TPSS run on Ir4As4Te3Se (R3) finished: hole mass (harmonic mean over directions) = 0.334 m_e
LDA run on Ag2 Cd1 Ge1 Se3 Te1 (Cm, #8) finished: volume = 26.2 Å³/atom